First-principles data

At the GGA-PBE level, AlBN2 (R3m) shows a heat of formation of -0.96 eV per atom.

According to r²SCAN, Sc4In4AlGaN10 (Pm, monoclinic) has a heat of formation of -0.94 eV per atom.

At the GGA-PBEsol level, Cs6Y2ScAs3Se3 (P-62m, hexagonal) shows an E_mix (ref. Cs2YAsSe and Cs2ScAsSe, both P-6m2) of -2.050 meV atom⁻¹.

At the rev-vdW-DF2 level, a two-dimensional structure of HfSiTe (biaxial strain ε_∥ = +0.5%) (remark: doubtful) shows a N(E) within ~0.4 eV of E_F of 0.266 states/eV per atom.